Calculated properties

MoGa2 (Fddd) was studied in r²SCAN, where its total magnetic moment per atom equals 0.00 μB/atom.
LuAgSe2 (P212121) was studied in r2SCAN+rVV10, where its total magnetic moment per atom equals 0.00 μB/atom.
Within r²SCAN, As2Hf2SiTi3 (Cmcm) (remark: the magnetic order is undecided) is found to have a total magnetic moment per atom of 0.05 μB/atom.
Within r2SCAN+rVV10, Br7Ca3Cs3H2 (P4/mmm) is found to have a total magnetic moment per atom of 0.00 μB/atom.
Ag2AsCuS4 (Pmn2_1) was studied in r²SCAN, where its total magnetic moment per atom equals 0.00 μB/atom.
Within r²SCAN, Na2ZnAu2Te3 (P63mc) is found to have a total magnetic moment per atom of 0.00 μB/atom.
Within r²SCAN, MgZn2Se3 (I-4m2) is found to have a total magnetic moment per atom of 0.00 μB/atom.
FeOCl (Pca21) was studied in r2SCAN+U, where its total magnetic moment per atom equals 0.00 μB/atom.
Y3RhTe4 (Cc) was studied in r2SCAN+rVV10, where its total magnetic moment per atom equals 0.00 μB/atom.
Within GGA-PBE, LaGa2H (P3m1) is found to have a total magnetic moment per atom of 0.00 μB/atom.
Within GGA-PBE, ZrFe6Ge6 (P6/mmm) is found to have a total magnetic moment per atom of 0.00 μB/atom.
Bi2InO4Cl (P4/mmm) was studied in r2SCAN+rVV10, where its total magnetic moment per atom equals 0.00 μB/atom.
CrFeGe3 (P-4c2) was studied in r²SCAN, where its total magnetic moment per atom equals 0.40 μB/atom.
Within r2SCAN+rVV10, pyroxene Ge2MnNaO6 is found to have a total magnetic moment per atom of 0.40 μB/atom.
AsBe4Co3 (R-3m) was studied in r²SCAN, where its total magnetic moment per atom equals 0.00 μB/atom.
Si (I-42d) was studied in LAK, where its total magnetic moment per atom equals 0.00 μB/atom.
SrICl (P-62m) was studied in r2SCAN+rVV10, where its total magnetic moment per atom equals 0.00 μB/atom.
Ti2Zn3Zr3 (P6_3/mcm) was studied in r²SCAN, where its total magnetic moment per atom equals 0.00 μB/atom.
LaNbO3 (Pnma) was studied in r²SCAN, where its total magnetic moment per atom equals 0.00 μB/atom.
Within r2SCAN+D4, F3NO3S (R3) is found to have a total magnetic moment per atom of 0.00 μB/atom.
Within r2SCAN+rVV10, CrS (I4/m) is found to have a total magnetic moment per atom of 0.00 μB/atom.
Cr2CsF6 (Imma) was studied in PBE+U, where its total magnetic moment per atom equals 0.78 μB/atom.
Within r²SCAN, N4ThTi2 (P2_1/m) is found to have a total magnetic moment per atom of 0.00 μB/atom.
Li2CuAsO4 (Pmn21) was studied in GGA-PBEsol, where its total magnetic moment per atom equals 0.00 μB/atom.